Computed values

SiHCl₂ on CO-precovered (5.7 nm⁻²) Ni-terminated δ-Ni₂Si(100), b<a<c, 1.05 nm² cell | rev-vdW-DF2 (remark: the layer rearranges into a higher form than its reference, and a lower one may exist) | minimum bond length from adsorbed-species silicon to surface nickel 2.23 Å | minimum bond length from adsorbed-species chlorine to surface nickel 2.28 Å | longest Cl-Si bond length in the adsorbate 2.21 Å | intra-adsorbate Si–H bond length 1.49 Å